Computed values

DFT (r2SCAN) run on alpha-chromium(III) oxide finished: maximum atomic magnetic moment μ_max = 2.35 μB, saturation magnetization = 0.00 T, magnetic energy difference ΔE = E_other − E_FM (lowest-energy other order) = -72 meV per magnetic atom [lab value: ordered moment = 2.8 μB (for Cr, 4.2 K)]
hybrid DFT (HSE06) run on triclinic Mo3O5 [P-1] finished: theoretical direct gap E_g^dir = 0.97 eV, ρ = 7.06 g/cc
r²SCAN+rVV10 run on tetragonal Al2WAs4 [I-4] finished: magnetic moment = 0.0 Bohr magnetons per atom
hybrid DFT (HSE06) run on triclinic ordered Na0.5Li0.5LuN4O12 [P1] finished: formation energy = -0.9 eV atom⁻¹
DFT (r2SCAN) run on Y4Co19Ir [P-6m2] finished: magnetic moment = 1.3 Bohr magnetons per atom
DFT (r2SCAN) run on monoclinic Tc4Li2O9 [C2/c] finished: magnetic moment = 0.0 Bohr magnetons per atom
hybrid DFT (HSE06) run on monoclinic Mg3(PO4)2·8H2O [C2/c] finished: theoretical electronic band gap = 7.0 eV
DFT (r2SCAN) run on V4MnFe2 [P4/mmm] finished: ρ = 6.84 g/cc, energy relative to competing phases = 41 meV per atom, cohesion energy = 4.56 eV atom⁻¹, Fermi-level density of states = 0.66 per eV per atom
DFT-PBEsol run on hexagonal Zn5Fe3Ti4 [P-6m2] finished: formation energy = -0.2 eV atom⁻¹
r²SCAN+rVV10 run on monoclinic HfSbSiSe6 [P21/c] finished: formation energy = -0.7 eV atom⁻¹
r²SCAN+U run on rhombohedral VSiB2O6 [R-3] finished: formation energy = -2.7 eV atom⁻¹
r²SCAN+U run on monoclinic VZn3O5 [C2] finished: mean atomic volume = 10 A^3/atom
DFT (r2SCAN) run on tetragonal magnesium aluminate (MgAl2O4) [I-42m] finished: ρ = 2.83 g/cc, cohesion energy = 5.96 eV atom⁻¹ [lab value: MgAl2O4 (Fd-3m): density = 3.58 g/cm³ (293 K), cohesive energy = 6.101 eV per atom]
r²SCAN+rVV10 run on triclinic Sb3SeS3 [P-1] finished: area-normalized exfoliation energy = 19.5 meV/Å², IP of the freestanding monolayer = 4.84 eV, isolated-layer net areal moment density m/A = 0 μB per nm², theoretical bandgap difference ΔE_g (isolated layer minus bulk crystal) = 0.00 eV, vacuum level offset ΔE_vac between the two sides of an isolated layer = 0.00 eV
DFT (r2SCAN) run on In5C3 [P21/c] finished: magnetic moment = 0.0 Bohr magnetons per atom
DFT (r2SCAN) run on orthorhombic Co4Mo3Si5 [Pmm2] finished: mean atomic volume = 12 A^3/atom
DFT (r2SCAN) run on Li2SrCr2Se5 [C2/m] (remark: the magnetic order is undecided) finished: maximum atomic magnetic moment μ_max = 2.98 μB, saturation magnetization = 0.33 T, magnetic energy difference ΔE = E_other − E_FM (lowest-energy other order) = 0.0 meV per magnetic atom
HSE06 with spin-orbit coupling run on orthorhombic BiAuKRb [Ama2] finished: CB-edge spin splitting Δ_c from HSE06 = 39 meV, linear-in-k spin-splitting parameter of the conduction band edge from HSE06 = 0.89 eV Å, proportion of Rashba-type spin texture at the CB edge calculated with HSE06 = 32 %, proportion of conduction band edge spin polarization along one axis, HSE06 hybrid functional = 97 %, overall single-axis fraction of the CBM spin texture (HSE06) = 53 %, valley splitting at the valence band maximum (HSE06) = 0.000 meV
DFT (r2SCAN) run on orthorhombic Mo3C2 [Fddd], (100)-oriented surface finished: surface energy = 1.7 J m⁻²
r²SCAN+rVV10 run on triclinic ScTaO7S [P1] finished: magnetic moment = 0.0 Bohr magnetons per atom
DFT (r2SCAN) run on hexagonal NiCo [P-6m2] finished: maximum atomic magnetic moment μ_max = 1.98 μB, saturation magnetization = 1.41 T, modulus of the electron spin polarization P(E_F) = 71 %, magnetic energy difference ΔE = E_other − E_FM (lowest-energy other order) = 110 meV per magnetic atom [lab value: Co0.5Ni0.5 (alloy, Fm-3m): saturation moment per atom = 1.14 μB; NiCo (Fm-3m): ordered moment = 1.8 μB (for Co, neutron diffraction)]
r²SCAN+U+rVV10 run on rhombohedral FeSbO3 [R-3] finished: theoretical electronic band gap = 2.0 eV
r²SCAN+rVV10 run on cubic CdAuPtY [F-43m] finished: energy relative to competing phases = 22 meV per atom, Fermi-level density of states = 0.43 per eV per atom
DFT (r2SCAN) run on orthorhombic Co2Mo2Zr3Si2 [Pnma] finished: ρ = 7.41 g/cc, energy relative to competing phases = 125 meV per atom, cohesion energy = 5.71 eV atom⁻¹, Fermi-level density of states = 0.84 per eV per atom